Simulation summary

Calculations on one Li atom on free-standing monolayer 1H-MoS2 with two S vacancies, one in each face and as close as they can be with rev-vdW-DF2 on r2SCAN+rVV10 geometries (remark: not checked against measurements; the path crosses beside the opening) yield a through-plane migration barrier across the sheet from the landing site of 4.48 eV.

Calculations on ZrO2, polar orthorhombic phase (Pca21) ((111) film at +2% biaxial strain) with DFT (r2SCAN) (remark: not checked against measurements) yield an a-axis length of 5.337 angstrom, a lattice constant b of 5.112 angstrom and a unit-cell dimension along the c axis of 5.128 angstrom.